RPBE//rev-vdW-DF2 predicts that the loss of one Cl atom from adsorbed TiHCl to the N/Ti-terminated TiN(100) surface, leaving TiH* and Cl* (remark: this method puts whole depositions too far uphill) has a reaction energy with each species adsorbed separately of 1.43 eV.
r²SCAN+rVV10//rev-vdW-DF2 gives SiClI2(ads) → SiI2(ads) + Cl(ads) on Si-terminated PtSi(011) (axes b < a < c) (remark: not checked against measurements; a bond is so stretched that an adsorbate may be little more than its pieces) a reaction energy with each species adsorbed separately of -0.18 eV.
RPBE//rev-vdW-DF2 predicts that the reaction MoO2* → MoO* + O* on Mo(110) (remark: this method puts whole depositions too far uphill) has a reaction energy with each species adsorbed separately of -0.07 eV.
optB88-vdW//r²SCAN+rVV10 gives the reaction O-H* + HfCp2Me2 → O-Hf(C5H5)2Me* + CH4 (HfCp2Me2 = bis(cyclopentadienyl)dimethylhafnium) on methyl-functionalized amorphous SiO2 (model of SiOCH) with 2.8 Si-CH3/nm² and 1.4 OH/nm² (1.45 nm² supercell) (remark: not checked against measurements; one patch of a glass that a learned potential made; the slab may have a lower form) a reaction energy from the separated reactants to the adsorbed products of -3.03 eV, a ΔE_rxn (separated reactants → separated products) of -2.80 eV and a gaseous product desorption energy of 0.22 eV.